Within PBE0-D3(BJ)/SMD//B3LYP-D4, the transformation of Sn(OH)3(OIn(OH)2(H2O)) into In(OH)3(H2O) and SnF(OH)3 by reaction with HF under aqueous conditions (undissociated molecules at 1 mol/L in pure water, no explicit solvent) (remark: checked against only a few measurements; the continuum hydrates HF too weakly) is found to have a Δ_rG(25 °C) of -22.1 kJ/mol.
the reaction MoO2(NH3)Cl* → MoO2(HCl)(NH2)* on Mo/N-terminated β-Mo2N(001) was studied in r²SCAN+rVV10//rev-vdW-DF2 (remark: the same calculation in rev-vdW-DF2 missed its lab check; only an estimate, as no saddle converged), where its energy barrier for the surface reaction from the adsorbed initial state equals 1.72 eV.